Crystal, Space group, Theory, Result
AlRu5Ge4, "P4/mmm, no. 123", r2SCAN meta-GGA, average volume of ruthenium atoms by Bader partitioning 16.4 Å³; average volume of aluminum atoms by Bader partitioning 5.2 Å³; average volume of germanium atoms by Bader partitioning 12.0 Å³
Rh3MnSr2Sb4, "P-4m2, no. 115", r2SCAN meta-GGA, average volume of strontium atoms by Bader partitioning 19.1 Å³; average volume of manganese atoms by Bader partitioning 15.5 Å³; average volume of rhodium atoms by Bader partitioning 22.8 Å³; average volume of antimony atoms by Bader partitioning 26.2 Å³